Computed values

| crystal | space group | method | volume [Å^3/atom] |
|---|---|---|---|
| Ge2SiN4 | R3m | PET-OMat-S (machine-learned potential) | 9.6 |
| Tm₂Co₅Sn₉ intermetallic | I4/mmm, tetragonal | DFT-PBE | 19.5 |